Computed values

a-Ga-Zn-O (cation ratio Ga:Zn = 1:5), Zn atom (bonded to 4 O; 3.34 Å from the defect) at an O vacancy holding two H (charge 0; as two H on metals; the missing O was bonded to 1 Ga and 3 Zn; nearest metals Ga at 1.8 Å, Zn at 2.0 Å, Zn at 2.7 Å, Zn at 2.8 Å and Zn at 3.1 Å) / DFT (r2SCAN) (remark: not checked against measurements; a learned potential made the glass; with the core hole its sign may differ) / initial-state ΔBE(Zn 1s) vs. the Zn mean in the defect-free film: 0.03 eV / defect-induced initial-state shift in the Zn 1s binding energy of the same atom: 0.07 eV
a-Ga-Zn-O (cation ratio Ga:Zn = 1:2), Zn atom (bonded to 4 O; to 3 O without the defect; 1.81 Å from the defect) at an O vacancy (charge 0; the missing O was bonded to 4 Zn; nearest metals Zn at 1.7 Å, Zn at 1.8 Å, Zn at 2.0 Å, Zn at 3.1 Å and Zn at 3.3 Å) / DFT (r2SCAN) (remark: not checked against measurements; a learned potential made the glass; with the core hole its sign may differ) / initial-state ΔBE(Zn 1s) vs. the Zn mean in the defect-free film: 0.67 eV / defect-induced initial-state shift in the Zn 1s binding energy of the same atom: 0.24 eV
a-Ga-Zn-O (cation ratio Ga:Zn = 1:1), Zn atom (bonded to 4 O; 3.57 Å from the defect) at an O vacancy holding one H (charge +1; as H on metal; the missing O was bonded to 2 Ga and 2 Zn; nearest metals Ga at 1.8 Å, Ga at 2.1 Å, Zn at 2.4 Å, Zn at 2.4 Å and Zn at 3.5 Å) / DFT (r2SCAN) (remark: not checked against measurements; a learned potential made the glass; without the cell's charged background, about 0.2 eV higher per unit of positive charge; with the core hole its sign may differ) / initial-state ΔBE(Zn 1s) vs. the Zn mean in the defect-free film: -0.23 eV / defect-induced initial-state shift in the Zn 1s binding energy of the same atom: -0.12 eV